First-principles data

With transition-state theory on ωB97M-V//r²SCAN+rVV10, we obtain for the reaction O-H* + Ru(EtCp)2 → O-Ru(EtCp)* + EtCpH (Ru(EtCp)2 = bis(ethylcyclopentadienyl)ruthenium) at a full inhibitor layer of bis(dimethylamino)dimethylsilane (bound by SiMe2(NMe2)2 + H* → SiC4H12N* + C2H7N; 2.3 per nm²), less one molecule per cell, on hydroxylated monoclinic ZrO₂(-111) with 4.5 bridging OH nm⁻² (1.33 nm² cell, gas at 10 Pa) (remark: not checked against measurements; with estimated vibrations) a Arrhenius activation energy of the reaction from the adsorbed state (250 °C) of 3.03 eV, a log10 of the rate constant of the reaction from the adsorbed state in s⁻¹ (250 °C) of -16.7, a log10 of the reverse rate constant in s⁻¹ (250 °C) of 5.1 and a log10 of the reaction probability per collision (250 °C) of -23.1.